DFT results

Q: What does r2SCAN+SOC give for orthorhombic Ti2HfN (space group Cmmm, No. 65)?
A: The computed band gap is 0.00 eV.

Q: What does OFR2 give for monoclinic MnInAl2Zn2S8 (space group C2/m, No. 12)?
A: The density of states N(E) averaged over approximately EF ± 0.4 eV is 0.113 states/eV per atom, the DOS spin polarization near EF is 96.03 % and the maximum atom-resolved spin moment is 3.740 μ_B.

Q: What does PBEsol give for a neutral hydrogen interstitial defect in rhombohedral SnIn2MnO6 (space group R3, No. 146) (simulation box of 40 atoms)?
A: The density of states N(E) averaged over approximately EF ± 0.4 eV is 0.044 states/eV per atom, the DOS spin polarization near EF is -10.40 %, the total spin magnetic moment of the cell is 19.92 μ_B and the maximum atom-resolved spin moment is 4.179 μ_B.

Q: What does LAK give for oxygen at the nitrogen position (site 1 of 2) in tetragonal Ti8CN3 (space group P-4m2, No. 115) (1 in every 6 substituted)?
A: The density of states N(E) averaged over approximately EF ± 0.4 eV is 0.466 states/eV per atom.

Task: estimate the PBEsol result for MgCd2Zn2O5 (space group Cm).
Answer: computed largest energy gap near the Fermi level 0.389 eV and computed ε(lowest unoccupied) − ε(highest occupied) 0.389 eV

Task: estimate the r2SCAN result for rhombohedral calcium zirconium trioxide (space group R3c, No. 161).
Answer: lattice constant a 5.665 angstrom, unit-cell edge length c 14.36 angstrom, calculated density 4.476 g/cc, average distance from each atom to its closest neighbor 2.110 angstrom and shortest interatomic contact 2.052 angstrom
In the lab, CaZrO3 (perovskite type, Pnma) shows a density of 4.621 g/cm³ (X-ray cell volume).

Task: estimate the HSE06 result for cadmium at the manganese position in tetragonal MnCs2F5 (space group P4/mmm, No. 123) (1 in every 4 substituted) (remark: not the ground state).
Answer: total spin magnetic moment of the cell 11 μ_B and maximum atom-resolved spin moment 3.691 μ_B

Q: What does PET-MAD-S 1.6 (machine-learned potential) give for LaPt4 (space group I4/mmm)?
A: The ΔHf is -0.64 eV/atom.

Task: estimate the MACE-MPA-0 (machine-learned potential) result for hexagonal InVTiC (space group P6_3mc, No. 186).
Answer: volume per atom 14.3 Å³ per atom

Task: estimate the EV93 result for the (010) surface of orthorhombic Al2ZnBa2 (space group Immm, No. 71) (10.3 Å thick film).
Answer: density of states N(E) averaged over approximately EF ± 0.2 eV 0.978 states/eV per atom

Task: estimate the MACE-MPA-0 (machine-learned potential) result for the (10-11) surface of rhombohedral Co6V7 (space group R-3m, No. 166) (4.0 Å thick film).
Answer: surface energy 2.70 J m-2

Q: What does PBEsol give for a neutral vacancy on the aluminum sublattice (site 1 of 4) in trigonal Al8CaSr3 (space group P3m1, No. 156) (36-atom cell, μi = μi(pure element))?
A: The E_f is 1.41 eV.

Q: What does HSE12s give for a neutral vacancy on the platinum sublattice in C15 Pt2Yb (simulation box of 24 atoms) (remark: doubtful)?
A: The density of states N(E) averaged over approximately EF ± 0.4 eV is 0.470 states/eV per atom.

Q: What does BLYP give for monoclinic ScLi2SbS4 (space group P2/m, No. 10)?
A: The volume per atom is 20.8 Å³ per atom.

Q: What does r2SCAN give for the (001) surface of orthorhombic NiWSi (space group Pnma, No. 62) (13.9 Å thick film)?
A: The surface energy is 2.78 J m-2.

Task: estimate the HSE06 result for Sc3In3Ga2N8 (space group C2/m).
Answer: computed largest energy gap near the Fermi level 2.466 eV and computed ε(lowest unoccupied) − ε(highest occupied) 2.466 eV

Q: What does PBEsol+D3 give for the (001) surface of monoclinic AuCsTeSe2 (space group C2/c, No. 15) (7.3 Å thick film)?
A: The computed band gap is 1.40 eV.

Q: What does r2SCAN+rVV10 give for the (11-20) surface of trigonal CrMoWC3 (space group P3m1, No. 156) (7.1 Å thick film)?
A: The work function is 4.52 eV.

Q: What does MACE-MPA-0 (machine-learned potential) give for tetragonal RuTaZr (space group I4mm, No. 107) (remark: without LO-TO splitting)?
A: The ω_max(Γ) is 215 cm⁻¹.

Task: estimate the r2SCAN+SOC result for TiRhPtAu (space group I-4m2) (remark: doubtful: it includes the strain energy of another functional's geometry).
Answer: ΔHf -0.65 eV/atom

Q: What does r2SCAN give for a neutral Al-on-Ga antisite (site 4 of 4) in InGa4Al3N8 (space group Cm) (32-atom cell, from the pure elements)?
A: The E_f is -1.94 eV.

Q: What does r2SCAN give for the (110) surface of cubic AlAgPdHf (space group F-43m, No. 216) (13.6 Å thick film)?
A: The average distance from each atom to its closest neighbor is 2.657 angstrom, the slab thickness between the outermost nuclei is 12.80 angstrom and the shortest interatomic contact is 2.513 angstrom.

Q: What does PBEsol+DMFT give for manganese at the tantalum position in Heusler AlCo2Ta (1 in every 8 substituted)?
A: The long-time d-shell moment in the paramagnet (maximum over sites) is 3.584 μ_B and the largest instantaneous d-electron local moment is 3.733 μ_B.

Q: What does r2SCAN give for orthorhombic Cu10Ni5Co (space group Cmmm, No. 65)?
A: The magnetic moment per atom is 0.18 μB/atom.

Q: What does PBEsol give for monoclinic Sn2Hf2Ge4SO15 (space group Cm, No. 8) (near configuration) (remark: doubtful: the cells may differ in a second way, such as a distortion that only some of them made, so their differences needn't come from the stated change)?
A: The pair interaction energy E_int (negative values indicate attraction) is -0.774 eV.

Q: What does HSE06+D3(BJ) give for a neutral vacancy on the platinum sublattice (site 1 of 3) in trigonal Pt3TaS4Se4 (space group P3m1, No. 156) (simulation box of 36 atoms)?
A: The density of states N(E) averaged over approximately EF ± 0.4 eV is 0.318 states/eV per atom.

Task: estimate the r2SCAN result for tetragonal Rh2LaB2N (space group I4/mmm, No. 139).
Answer: density of states N(E) averaged over approximately EF ± 0.4 eV 0.163 states/eV per atom

Task: estimate the PBEsol result for tetragonal SnGe4Si (space group I-4m2, No. 119).
Answer: G_Hill 39.70 GPa, Hill-averaged Young's modulus 98.92 GPa, elastic tensor component C11 120.1 GPa, elastic tensor component C12 31.28 GPa, elastic tensor component C13 44.48 GPa and elastic tensor component C33 103.3 GPa

Task: estimate the HSEsol result for the (100) surface of tetragonal Cr5V4 (space group I4/mmm, No. 139) (8.6 Å thick film).
Answer: density of states N(E) averaged over approximately EF ± 0.2 eV 0.676 states/eV per atom

Task: estimate the PBEsol result for the (110) surface of CrRh (space group P4/mmm) (5.5 Å film) (remark: doubtful).
Answer: density of states N(E) averaged over approximately EF ± 0.2 eV 1.571 states/eV per atom, DOS spin polarization near EF 1.55 % and maximum atom-resolved spin moment 2.457 μ_B

Q: What does r2SCAN+SOC give for a neutral gold-on-gallium antisite in hexagonal Ga3AuPd2Mg3 (space group P-62m, No. 189) (27-atom cell, μi = μi(pure element)) (remark: doubtful: it includes the strain energy of another functional's geometry)?
A: The E_f is 0.05 eV.

Task: estimate the LDA result for the (010) surface of monoclinic Zn2Ca3Si4 (space group C2/m, No. 12) (6.1 Å thick film) (remark: doubtful: the cell's symmetry or starting geometry may have kept it from a lower structure).
Answer: density of states N(E) averaged over approximately EF ± 0.2 eV 0.437 states/eV per atom